We ran r2SCAN on NpPbCa2O6 [R3] and found that its hole mass (in the ab plane) is 27 m_e and its hole mass (along c) is 12 m_e.

We ran r2SCAN+rVV10 on LiBaTmTe3 [Cmcm] and found that its hole mass (along c) is 0.27 m_e, its hole mass (along a) is 0.80 m_e and its hole mass (along b) is 1.1 m_e.

When Ba4Np3S10 [I4/mmm] is calculated with r2SCAN+rVV10, the hole mass (in the ab plane) is 1.5 m_e and the hole mass (along c) is 4.7 m_e.

When RbKV2O6 [C2/c] is calculated with r2SCAN, the hole mass (along a) is 9.9 m_e and the hole mass (along b) is 16 m_e.